Simulation summary

Compound & System & Functional & Remark & log10 of the forward prefactor in s⁻¹ at 250 °C, with the adsorbed state as the initial state & log10 of the forward rate constant from the adsorbed state (s⁻¹) at 250 °C \\
\hline
amorphous TiO₂ surface with an OH density of 4.1 nm⁻² & reaction Ru(tmm)(CO)3 → Ru(tmm)(CO)2* + CO (Ru(tmm)(CO)3 = tricarbonyl(trimethylenemethane)ruthenium), 1.46 nm² supercell, gas pressure 10 Pa & transition-state theory on r²SCAN+rVV10 & this method missed its lab check on sticking probabilities; a lower path may exist; one patch of a glass that a learned potential made; with estimated vibrations & 12.4 & -4.8 \\